First-principles data

dilute solid solution of aluminum in silver held at 350 °C and +0.7 GPa; VASP (PBE) (remark: positive pressure is hydrostatic tension); binding energy of a vacancy to the solute: 0.0100 eV; solute relaxation volume (ΔV_rel): -3.35 Å³; frequency prefactor: 2.35 THz; solute diffusion coefficient as log₁₀ D (D in cm²/s): -12.32
Ca5Pt2As (space group Cmcm); r²SCAN; D_calc: 5.41 g/cm^3; E_coh: 4.04 eV atom⁻¹; electronic density of states at the Fermi level N(EF): 0.341 per eV per atom
Ga5Ni4Sb (space group #156); r²SCAN; magnetization M: 0.00 Bohr magnetons per atom
LaB2N3(10-10) surface (space group #191); r2SCAN+rVV10; semilocal IP: 4.73 eV; electron affinity (semilocal DFT): 4.55 eV
ThTeF2 (space group #63); HSE; theoretical bandgap energy: 2.58 eV
GaAgCa2 (space group #38); r²SCAN; D_calc: 4.06 g/cm^3; decomposition energy (negative if stable): 45 meV per atom; E_coh: 2.84 eV atom⁻¹; electronic density of states at the Fermi level N(EF): 0.83 per eV per atom
Cu3Li2Ge(0001) surface (space group #166); r²SCAN; surface energy per unit area: 0.94 J m⁻²
Pd5Ba (space group #191); GGA-PBE; formation enthalpy: -0.35 eV atom⁻¹
Sn4Cu4Hf3(20-1) surface (space group #12); r²SCAN (remark: on (20−1), with the saddle 0.30 eV below the gas); r2SCAN activation energy for NH3 dissociation from the gas phase: 0.00 eV
Ca3LaBi3 (space group R3c); r2SCAN+rVV10; magnetization M: 0.00 Bohr magnetons per atom
Zr2CCl2 (space group #166); vdW-DF3-opt2; formation enthalpy: -1.69 eV atom⁻¹
AlOI (aluminium oxyiodide) (space group #29), (010) facet; r2SCAN+D4; ionisation energy: 5.66 eV